Simulation summary

elementary step CH3NCH(O)O* + * → CH3NCHO* + O* on Cu(111) | harmonic transition-state theory on rev-vdW-DF2 (remark: this method missed its lab check on barriers) | log10 of the rate constant of the forward reaction in s⁻¹ at 200 °C: 11.3 | log10 of the rate constant of the forward reaction in s⁻¹ at 300 °C: 11.6 | log10 of the rate constant of the forward reaction in s⁻¹ at 400 °C: 11.8 | 300 °C reverse rate constant per site at unit coverages, log10(k/s⁻¹): 1.0
tetragonal dimolybdenum nitride (Mo2N) (I41/amd), vacancy-mediated Cu diffusion, on Mo's site, paired with a vacancy of Mo | RPBE on r²SCAN geometries (remark: not checked against measurements; the host's order may not be its lowest; the perfect host can distort, which makes this less sure; the ideal crystal is unstable in this method; may not be converged with the cell's size) | solute–vacancy binding enthalpy at 0 K (positive when the pair is bound): -0.12 eV
amorphous In-Ga-Zn oxide (In:Ga:Zn = 1:1:2), In atom (bonded to 5 O; 2.84 Å from the defect) at an O vacancy holding one H (charge +1; as H on metal; the missing O was bonded to 1 In and 2 Zn; nearest metals Zn at 1.8 Å, Zn at 1.9 Å, In at 2.8 Å, Zn at 2.8 Å and Zn at 3.3 Å) | r2SCAN meta-GGA (remark: such values missed their lab check, which had only other elements; a learned potential made the glass) | ¹¹⁵In quadrupolar coupling constant C_Q: -455 MHz | EFG tensor asymmetry: 0.56
amorphous 2:2:1 indium-gallium-zinc oxide, O atom (bonded to 2 In, 1 Ga and 1 Zn; 3.26 Å from the defect) at interstitial H (charge -1; as a hydroxyl; nearest metals Zn at 2.5 Å, Ga at 2.5 Å, In at 2.8 Å, Zn at 2.8 Å and In at 3.0 Å) | r2SCAN meta-GGA (remark: such values missed their lab check; a learned potential made the glass; metals trap two of the electrons, and in HSE06 such forms are almost never as stable as charge +1) | C_Q(¹⁷O): 3.30 MHz | EFG tensor asymmetry: 0.84
amorphous indium zinc oxide with an atomic In:Zn ratio of 1:1, O atom (bonded to 3 In and 1 Zn; 2.66 Å from the defect) at interstitial H (charge -1; as H on metal; nearest metals In at 2.0 Å, In at 2.0 Å, Zn at 2.8 Å, In at 2.9 Å and In at 3.8 Å) | HSE06 on r²SCAN geometries (remark: such values missed their lab check; a learned potential made the glass; usually not the lowest form at this charge) | C_Q(¹⁷O): -2.21 MHz
tetragonal hafnium silicate (HfSiO4) (I41/amd), F at an interstitial site | HSE06 hybrid DFT (remark: a lower state may be missing; this method missed its lab check) | maximum stable charge state: 2 e | lowest stable charge state: -1 e
wurtzite GaN with Zn on 8.33% of the cation sites and Hf on 8.33% of the cation sites, (0001) film at -2% biaxial strain, one quasi-random Ga40Zn4Hf4N48 cell | GGA-PBEsol (remark: not checked against measurements) | thickness-mode electromechanical coupling coefficient kt²: 1.4 %
hydroxylated wurtzite ZnO(0001) (5.6 bridging OH nm⁻²), reaction O-H* + WF6 → O-WF5* + HF (first ligand exchange), 1.08 nm² cell | transition-state theory on r²SCAN+rVV10 (remark: this method missed its lab check on barriers; a higher saddle may lie on the way; a more strongly bound state lies off this path; other bonds change too; the polar slab has an unscreened field) | base-10 logarithm of the rate constant (s⁻¹) at 100 °C, with the adsorbed state as the initial state: -8.4 | base-10 logarithm of the rate constant (s⁻¹) at 200 °C, with the adsorbed state as the initial state: -4.2 | base-10 logarithm of the rate constant (s⁻¹) at 300 °C, with the adsorbed state as the initial state: -1.4 | base-10 logarithm of the rate constant (s⁻¹) at 400 °C, with the adsorbed state as the initial state: 0.6
[SbCl3(OH)2]²⁻ in aqueous solution, distorted square pyramidal, singlet | B3LYP-D4/C-PCM with no outer waters | highest normal-mode frequency (harmonic): 3752 1/cm
the gas-phase dissociative electron attachment e⁻ + Nb(NEt2)3 → Nb(NEt2)2⁻ + NEt2 | ωB97M-V//ωB97X-D3(BJ) (remark: not checked against measurements) | thermodynamic threshold energy at 0 K: 2.99 eV
H-adatom-decorated Co_W in isolated 1L 2H-WS2 | HSE06 hybrid DFT (remark: such sites, shapes and spins missed their lab check) | overall spin moment when the charge is +1: 1 μB | minimum Co–S distance for defect charge +1: 2.18 Å | Bader charge on Co (q = +1): 0.55 e | minimum H–S distance for defect charge +1: 1.35 Å | height of hydrogen above the surface atomic plane of the 2D layer (charge state +1): 1.15 Å | Bader charge on H (q = +1): 0.03 e
an isolated pair of neutral Al and V atoms, lowest electronic state found | scalar-relativistic r²SCAN | ΔE from the lowest to the next-lowest electronic configuration found at R = 1.8 Å: 0.18 eV | ΔE from the lowest to the next-lowest electronic configuration found at R = 2 Å: 0.35 eV | ΔE from the lowest to the next-lowest electronic configuration found at R = 2.2 Å: 0.45 eV